DFT results

We ran r2SCAN meta-GGA on Li3RhAl4 (R3m) and found that its formation energy is -0.45 eV atom⁻¹.